hydroxylated α-cristobalite SiO2(101) (4.9 OH/nm², single silanols), etch step (*O)ZrF3 + HF(g) → *OH + ZrF4(g) (HF breaking the last Zr-O back bond; once the site has reacted with 2 HF; Zr in place of the reacting Si atom; the site also has a dative bond to *OH), 1.63 nm² cell; transition-state theory on HSE06-D3(BJ)//r2SCAN+rVV10 with a ωB97M-V cluster correction (remark: r2SCAN+rVV10 missed its lab check on barriers; the products lie above the transition state; the saddle may be that of another motion); common logarithm of the rate in s⁻¹ per empty site for crossing the barrier from the gas at 1 Torr and 25 °C: -2.4; common logarithm of the rate in s⁻¹ per empty site for crossing the barrier from the gas at 1 Torr and 250 °C: -0.6; common logarithm of the rate in s⁻¹ per empty site for crossing the barrier from the gas at 1 Torr and 600 °C: 0.5; log10 of the rate constant in s⁻¹ for passage from the adsorbed state through the TS at 25 °C: -0.8; log10 of the rate constant in s⁻¹ for passage from the adsorbed state through the TS at 250 °C: 4.6; log10 of the rate constant in s⁻¹ for passage from the adsorbed state through the TS at 600 °C: 7.4
Ge(111), with one H on each top Ge atom, etch step (*Ge)GeH(OH)2 + HF(g) → *GeH + GeHF(OH)2(g) (HF breaking the last Ge-Ge back bond), 1.25 nm² cell; transition-state theory on r2SCAN+rVV10 (remark: this method missed its lab check on barriers); common logarithm of the rate in s⁻¹ per empty site for crossing the barrier from the gas at 1 Torr and 25 °C: -17.6; common logarithm of the rate in s⁻¹ per empty site for crossing the barrier from the gas at 1 Torr and 250 °C: -9.0; common logarithm of the rate in s⁻¹ per empty site for crossing the barrier from the gas at 1 Torr and 600 °C: -4.2; log10 of the rate constant in s⁻¹ for passage from the adsorbed state through the TS at 25 °C: -16.2; log10 of the rate constant in s⁻¹ for passage from the adsorbed state through the TS at 250 °C: -3.7; log10 of the rate constant in s⁻¹ for passage from the adsorbed state through the TS at 600 °C: 3.0